{"compound": "FeNi₂Pt₄", "space_group": "Immm", "method": "PBEsol", "mean Pt–neighbor distance (12 nearest neighbors) [Å]": 2.667}
{"compound": "Li₂TiN₂", "space_group": "P3̄m1", "system": "(112̄0) surface, 9.1 Å film", "method": "GAM", "electron affinity [eV]": 2.12}
{"compound": "Sc₂InN₃", "space_group": "Pmmm", "system": "neutral In vacancy (VIn), 24-atom cell", "method": "B1WC", "remark": "doubtful: the moment doesn't fit the electron count, so bands are partly filled on this k-mesh", "calculated widest band gap in the vicinity of the Fermi level [eV]": 0.812, "calculated HOMO-LUMO gap [eV]": 0.000, "cell spin magnetic moment [μ_B]": 2.037, "maximum local spin moment [μ_B]": 0.367}
{"compound": "MgZrCo4", "space_group": "F-43m", "system": "neutral Co vacancy, 24-atom cell", "method": "PBEsol", "density of states N(E) averaged over approximately E_F ± 0.4 eV [states/eV per atom]": 1.151, "spin polarization near E_F [%]": -41.49, "maximum local spin moment [μ_B]": 0.996}